Simulation summary

According to r2SCAN, the (001) surface of Ca9W2O9 in I4/mmm has a surface energy of 0.7 J m-2.

According to LDA, tetragonal Rh4Pt2Be5 in I4mm has a net spin moment of 0.0 μ_B/atom.

In experiments on Cu2SiSe3 (Cc), the density is 5.15 g/cm³ (β, monoclinic). According to r2SCAN, monoclinic Cu2SiSe3 in Cc has a density of 5.26 g/cm^3, an energy relative to competing phases of 18 meV atom⁻¹ and a cohesive energy of the solid of 3.70 eV atom⁻¹.

At the r2SCAN level, monoclinic Nb6AsSeS6 in Pm shows an atomic volume of 18 Å³ per atom.